Computed values

r2SCAN+D3(BJ)-ATM gives BaGaAlTe4 [P4/nbm] a lowest optical phonon at the zone centre (negative if imaginary) of 30.14 cm⁻¹, a mean electronic relative permittivity of 6.775 and a long-wavelength refractive index (mean over directions) of 2.603.

PET-OMat-S (machine-learned potential) gives Pt$_5$Rh [P4/mmm] a bulk modulus of 239 GPa.

BEEF-vdW predicts that ordered HfSe$_2$I$_{0.5}$Br$_{1.5}$ [P1] has a mean electron effective mass of 0.92 electron masses.

DFT-LDA predicts that wurtzite indium monoantimonide (+1.5% strain applied along the [0001] axis) has an energy relative to the unstrained cell of 1.583 meV/atom and a uniaxial stress, positive in tension of 1.231 GPa.

r2SCAN meta-GGA predicts that BaRh$_3$Ge$_2$ [P6/mmm] has a volume of 18.3 Å³ per atom.

PET-OMat-S (machine-learned potential) gives Ti$_2$VBi [P4/mmm] a shear modulus (Hill average) of 39.77 GPa, a Young's modulus (Hill average) of 106.2 GPa, an elastic constant C11 of 165.7 GPa, an elastic constant C12 of 82.06 GPa, an elastic constant C13 of 72.19 GPa and an elastic constant C33 of 178.8 GPa.

N12 gives Sc$_2$SbAsSe$_6$ [Pm] a mean electron effective mass of 0.81 electron masses.

MS-B86bl gives Be$_2$Ti [P6/mmm] a density of states within about 0.2 eV of the Fermi level of 0.631 states/eV per atom and a mean Fermi velocity of 3.860 10⁵ m/s.

GGA-PBEsol gives Sc2GaCu3O6 [C2/m] (remark: doubtful: it relaxed to a cell whose proportions differ from the given one's by over 8%) a bulk modulus of 152 GPa.

r2SCAN meta-GGA gives NiB$_4$ [R$\bar{3}$m] ((0001) in-plane biaxial strain of +1%) a density of states within about 0.2 eV of the Fermi level of 0.164 states/eV per atom, an energy relative to the unstrained cell of 1.931 meV/atom and a mean in-plane stress, positive in tension of 4.197 GPa.

GGA-PBEsol gives SrCuInSe$_3$ [P2$_1$/m] a formation energy of -0.93 eV per atom.

r2SCAN meta-GGA predicts that ordered CdSe$_{0.6}$Te$_{0.4}$ [Imm2] ((010) in-plane biaxial strain of -1.6%) (remark: without LO-TO splitting) has a highest zone-center phonon frequency of 191 cm⁻¹.

r2SCAN meta-GGA predicts that K2PdF3Cl [Amm2] (remark: without LO-TO splitting) has a highest zone-center phonon frequency of 515 cm⁻¹.

r2SCAN meta-GGA gives Na2SbO3F [I4mm] a hole mass (harmonic mean over directions) of 1.336 m_e.

GGA-PBEsol predicts that Zr$_2$NiAl$_8$ [P4/mmm] has a volume of 16.3 Å³ per atom.

GGA-PBEsol predicts that ordered MgSiP$_{1.5}$As$_{0.5}$ [C2] (remark: without LO-TO splitting) has a highest zone-center phonon frequency of 474 cm⁻¹.

r2SCAN0 predicts that InSbS4 [P2/m] (-1.5% uniaxial strain along [010], other dimensions held) has a calculated band gap of 1.96 eV.

GGA-PBEsol gives La2PSe [R-3m] an elastic constant C13 of 60.18 GPa, an elastic constant C33 of 110.5 GPa, an elastic constant C44 of 63.16 GPa, a Drude plasma energy (mean over directions) of 4.102 eV, a Drude plasma energy (in the basal plane) of 4.200 eV and a Drude plasma energy (along c) of 3.897 eV.

GGA-PBEsol gives ordered Rb$_{0.4}$Li$_{0.6}$I [C2/m] a mean electron effective mass of 0.30 electron masses.

r2SCAN meta-GGA gives LaAuAl [P$\bar{6}$2m] a resistivity from phonons at 300 K (in the basal plane) of 87.57 μΩ cm, a resistivity from phonons at 300 K (along c) of 47.82 μΩ cm, an electron-phonon coupling constant λ of 0.476 and an electrons' mean free path at 300 K of 5.346 nm.

MACE-MPA-0 (machine-learned potential) gives ReMo$_2$Mn [F$\bar{4}$3m] (remark: not the ground state) a longitudinal speed of sound in a polycrystal of 5.638 km/s, a transverse speed of sound in a polycrystal of 2.973 km/s and an elastic Debye temperature of 404.4 K.

GGA-PBEsol gives ordered SrS$_{0.25}$Se$_{0.75}$ [Pmmm] a lowest optical phonon at the zone centre (negative if imaginary) of 69.33 cm⁻¹, a mean electronic relative permittivity of 5.261 and a long-wavelength refractive index (mean over directions) of 2.294.

EAM (force field) predicts that PtAuAl$_2$ [Fm$\bar{3}$m] has a volume of 16.3 Å³ per atom.

MACE-MPA-0 (machine-learned potential) gives VAu$_4$ [I4/mmm] ((001) in-plane biaxial strain of -3%) a volume of 16.8 Å³ per atom.